Calculated properties

PdSe [P42/m] by r2SCAN meta-GGA (remark: doubtful: it includes the strain energy of another functional's geometry) → ΔH<sub>f</sub> -0.4 eV/atom
Au1 Pd1 Sn8 [C222] by r2SCAN meta-GGA → ΔH<sub>f</sub> -0.1 eV/atom
As8 Fe3 Ni1 [P2/m] by DFT (PBE) → ΔH<sub>f</sub> -0.3 eV/atom
Mg1 O4 Zn3 [P3m1] by DFT-LDA → ΔH<sub>f</sub> -2.0 eV/atom